crystal & space group & theory & average volume per atom [Å3/atom] \\
\hline
SnSSe & R3m, rhombohedral & LDA & 21.6 \\
LiAu2Sb2 & I4/mmm, tetragonal & PET-OMAD-S (machine-learned potential) & 24.4 \\